Calculated properties

When Cd3 Se1 Te2(010) surface [Imm2] (film thickness 13.8 Å) is calculated with GGA-PBE, the ⟨d_NN⟩ is 2.722 angstrom, the film thickness t from the outermost nuclear positions is 11.85 angstrom and the shortest interatomic contact is 2.632 angstrom. When N2 Ta1 W1(11-20) surface [P-6m2] (film thickness 4.4 Å) is calculated with GGA-PBE, the ⟨d_NN⟩ is 2.106 angstrom, the film thickness t from the outermost nuclear positions is 2.772 angstrom and the shortest interatomic contact is 2.067 angstrom.